DFT results

At the PET-OMAD-S (machine-learned potential) level, ordered In0.25Ga0.75Sb (space group R3m) shows a bulk modulus of 46 GPa.
At the DFT-PBEsol level, W5HfN6 (space group P-6m2) shows a bulk modulus of 368 GPa.